Simulation summary

Task: estimate the r²SCAN result for C substituting for N in a stack of amorphous HfO2 sandwiched between TiN(001) electrodes (electrode plane in contact with the oxide, interface 1, first shell of 5 Ti, defect coverage 8.6×10¹³ cm⁻²) (remark: one site in one model).
Answer: length of the C atom's shortest bond, to Ti 2.090 Å and Bader charge of the C atom -1.80 e